crystal	symmetry	system	theory	density of states within about 0.2 eV of the Fermi energy [states/eV per atom]	average electron speed at the Fermi level [10⁵ m/s]
rock-salt ZrN	Fm-3m	+2% uniaxial strain along [110], other dimensions held	DFT (PBE)	0.333	10.06